Simulation summary

Lu3 S8 Y1 (P1) by PBEsol => hole mass (harmonic mean over directions) 0.796 m_e
1T-VSe2, -1% axial strain in the [0001] direction by HSE12s => net moment 0.5 μB/atom
Ag5 Si1 (Amm2) by r2SCAN => volume 17 Å³/atom
S1 Se2 Te3 Zn6 (P3m1) by PBEsol => elastic Debye temperature 248.5 K
Ge1 Ti1 (Immm) by HSEsol => volume 17 Å³/atom
ordered In2.5Al0.5N2As (P3m1) by LDA (remark: doubtful: it includes the strain energy of another functional's geometry) => energy of formation -0.1 eV/atom
Ba2 Br6 K1 Tl1 (R3) by rev-vdW-DF2 => hole mass (harmonic mean over directions) 7.418 m_e, shear modulus (Hill average) 3.17 GPa, Young's modulus (Hill average) 8.85 GPa, elastic constant C11 24.45 GPa, elastic constant C12 17.26 GPa
Cl2 Cs2 I2 Mg1 (I4/mmm), -0.75% axial strain in the [100] direction by LDA => volume 34 Å³/atom
Mo1 N1 Zr1 (P4/nmm), -0.5% axial strain in the [110] direction by PBEsol => phonon-limited resistivity at 300 K 18 μΩ cm
La2 Mg1 O6 Si1 (C2/m) by r2SCAN => static permittivity 25
half-Heusler TiPtGe (F-43m), (110) plane strained biaxially by +1.5% by r2SCAN => static permittivity 23
C4 Si1 Ta1 Ti2 (P3m1) by MACE-MPA-0 (machine-learned potential) => bulk modulus 165 GPa
stannite CuZn2InS4, +0.8% axial strain in the [110] direction by r2SCAN (remark: without LO-TO splitting) => top optical phonon 335 cm-1
Ba2 Hf1 S2 Se2 (I4/mmm), (001) plane strained biaxially by +1.2% by PET-OMat-S (machine-learned potential) (remark: without LO-TO splitting) => top optical phonon 300 cm-1
Zr2VMn (R-3m) by HSE06 => computed band gap 0.0 eV
KInCl3 (R3), -1% biaxial strain in the (0001) plane by r2SCAN => lattice constant a 7.497 Å, lattice constant c 19.50 Å, density 2.732 g/cm³, mean distance to the nearest neighbour 2.703 Å, shortest distance from Cl to its first shell of neighbours 2.521 Å, longest distance from Cl to its first shell of neighbours 2.566 Å
Ga1 Ta1 (Cmmm) by r2SCAN+rVV10 => volume 16 Å³/atom
S1 Se3 Sn1 Ta1 (P3m1), shear strain of +3% between the [11-20] and [1-100] directions by r2SCAN+D3(BJ) => lowest optical phonon at the zone centre (negative if imaginary) 22.05 cm⁻¹
Mg2Cd4TeSSe4 (C2/m) by PET-MAD-S 1.6 (machine-learned potential) => energy of formation -0.9 eV/atom
Cu1 Hf3 Rh2 (P4/mmm) by SevenNet-l3i5 (machine-learned potential) (remark: doubtful: it relaxed to a cell whose proportions differ from the given one's by over 8%) => bulk modulus 160 GPa
YSc2InN (P4/mmm), -0.75% uniaxial strain along [110] by PBEsol => lowest optical phonon at the zone centre (negative if imaginary) 113.3 cm⁻¹
Au1 V1 (Cmmm) by PET-OMAD-S (machine-learned potential) (remark: without LO-TO splitting) => top optical phonon 289 cm-1
I4 K1 Rb2 Tl1 (P2/m) by HSE06 => lowest optical phonon at the zone centre (negative if imaginary) 24.28 cm⁻¹
Br4 K2 Rb1 Tl1 (P2/m) by r2SCAN => mean electron mass 0.61 m_e